Simulation summary

compound	symmetry	system	method	remark	result
hafnium zirconium titanium oxide (Hf2ZrTiO8)	P2/m	-	WC	-	orientationally averaged effective hole mass (harmonic average) 1.903 m_e
gold bromide (AuBr)	P42/ncm	(001) plane strained biaxially by +1.2%	LDA	-	orientationally averaged effective hole mass (harmonic average) 0.641 m_e
SnGeSi2O8	P1	+1.5% strain along [001], no Poisson relaxation	r2SCAN	doubtful	orientationally averaged effective hole mass (harmonic average) 6.290 m_e
sodium tantalum niobium oxide (Na2TaNbO6)	Pmm2	-	PBE	without LO-TO splitting	highest phonon wavenumber at q = 0 (without LO–TO splitting) 852 1/cm
tungsten rhenium oxide (WReO6)	Cmmm	-	PET-OMAD-S (machine-learned potential)	-	frequency of the lowest Γ-point optical mode (negative values denote imaginary frequencies) 20.92 1/cm
MnNi3Al2 intermetallic	P4/mmm	-0.75% uniaxial deformation along [100]	PBEsol	-	volume per atom 12 Å^3/atom
IrV3O6	R3m	+3% biaxial strain in the (0001) plane	PET-OMAD-S (machine-learned potential)	-	volume per atom 20 Å^3/atom
molybdenum tin sulfide (MoSn3S8)	R-3m	-	PBE	-	ΔE_f -0.3 eV per atom
cesium lanthanum tin oxide (CsLaSn2O6)	I-42m	-	PBEsol	-	cell length a 5.759 Å; c-axis lattice parameter 8.396 Å; density ρ 7.219 g/cc; average nearest-neighbour interatomic distance 2.208 Å
NaP2SbSe6	C2	-	LDA	-	orientationally averaged effective hole mass (harmonic average) 0.979 m_e
SiC2	P-3m1	(0001) plane strained biaxially by +0.5%	PBEsol	-	strain perpendicular to the (0001) plane -0.131 %
LuAlGa2O6	Cm	-	PBEsol0	-	theoretical direct band gap 5.025 eV
GeSi5N8	Pm	(001) plane strained biaxially by -3.6%	HSE06@PBE	-	theoretical direct band gap 5.673 eV
Hf2V intermetallic	P-3m1	-	PET-OMat-S (machine-learned potential)	-	compression modulus 110 GPa
Ta3NbCo8 intermetallic	R3m	ε_biax = +3% in the (0001) plane, all other strains zero	PBE	-	magnetic moment per atom 0.3 μ_B/atom
Ge5Si2C	P3m1	+3% uniaxial deformation along [11-20]	PBEsol	-	average lateral strain -0.657 %
CuAl7 intermetallic	Pmmm	-	PBEsol	-	cell length a 2.816 Å; b 3.891 Å; c-axis lattice parameter 11.30 Å; density ρ 3.386 g/cc; average nearest-neighbour interatomic distance 2.737 Å
Ni2PCl	P3m1	-	PET-OMat-S (machine-learned potential)	-	compression modulus 67 GPa
nickel silicide (NiSi)	Pmmn	-	PBE	-	electronic DOS in a window of about ±0.2 eV centered on the Fermi energy 0.292 states/eV per atom; mean Fermi velocity ⟨v_F⟩ 5.628 10⁵ m/s
potassium iron telluride (KFeTe2)	C2/c	ε_biax = +3% in the (010) plane, all other strains zero	PBE+U	doubtful: it includes the strain energy of another functional's geometry	strain-induced change in total energy -10.89 meV/atom
CdZn3Te4	Amm2	-	PBE+D3	-	volume per atom 30 Å^3/atom
Pb3GeSSe2Te	-	2D sheet, uniaxial strain of +1.5% parallel to the shortest primitive vector, no Poisson relaxation	PBE	-	average nearest-neighbour interatomic distance 2.751 Å; geometric thickness (center to center of the outermost atoms) 3.145 Å; minimum first-shell distance around Pb 2.791 Å
Co6PdNi intermetallic	Pm	(001) plane strained biaxially by -1.5%	PBEsol	-	magnetic moment per atom 1.3 μ_B/atom
ruthenium nickel silicide (RuNiSi)	F-43m	-	PBEsol	-	frequency of the lowest Γ-point optical mode (negative values denote imaginary frequencies) 222.8 1/cm
Cu6Al5 intermetallic	C2/c	-	r2SCAN	-	electronic DOS in a window of about ±0.4 eV centered on the Fermi energy 0.324 states/eV per atom
bismuth vanadium selenide (BiVSe4)	Cm	pressure: 0.5 GPa	PBE+D3(BJ)	-	electronic DOS in a window of about ±0.2 eV centered on the Fermi energy 0.542 states/eV per atom; spin polarization P close to the Fermi level 8.89 %; maximum site-projected spin moment 0.320 μ_B
scandium gallium aluminum nitride (ScGa2AlN4)	Pm	-	PET-OMAD-S (machine-learned potential)	-	frequency of the lowest Γ-point optical mode (negative values denote imaginary frequencies) 127.5 1/cm
cobalt platinum nickel silicide (CoPtNi2Si4)	Pm	+1.6% uniaxial deformation along [100]	optB88-vdW	-	electronic DOS in a window of about ±0.2 eV centered on the Fermi energy 0.281 states/eV per atom
SnSiO4	Cmmm	ε_biax = +1% in the (001) plane, all other strains zero	PBEsol	-	strain-induced change in total energy 2.789 meV/atom; mean in-plane stress σ_∥ (positive = tensile) 4.932 GPa
yttrium nickel aluminum sulfide (Y3NiAlS7)	P63	(0001) plane strained biaxially by -1%	PBE	not the ground state	volume per atom 20 Å^3/atom
rocksalt ScS	Fm-3m	(110) plane strained biaxially by -1.5%	r2SCAN	without LO-TO splitting	highest phonon wavenumber at q = 0 (without LO–TO splitting) 346 1/cm
RhAuCu2Zn4	Pmmm	-	WC	-	electronic DOS in a window of about ±0.2 eV centered on the Fermi energy 0.336 states/eV per atom